Formula  System  Theory  Remark  ¹⁷O quadrupolar coupling constant C_Q [MHz]
non-crystalline InGaZnO₄  O atom (bonded to 1 In and 3 Zn; 3.17 Å from the defect) at interstitial H (charge -1; as H on metal; nearest metals Zn at 1.7 Å, Zn at 1.7 Å, Ga at 2.8 Å, Zn at 3.4 Å and Ga at 3.5 Å)  LAK on r2SCAN geometries  such values missed their lab check; a learned potential made the glass; usually not the lowest form at this charge; includes a lasting rearrangement of the glass  1.50